Simulation summary

Q: What does r2SCAN+rVV10 give for NaTlGa2S4 (No. 124) (remark: the crystal is unstable)?
A: The reaction energy for loss of solid sulfur is 0.76 eV per S atom.

Q: What does r2SCAN+rVV10 give for Ba2LaGaS5 (No. 46)?
A: The reaction energy for loss of solid sulfur is 1.77 eV per S atom and the mass fraction released as S in the first step is 3.0 %.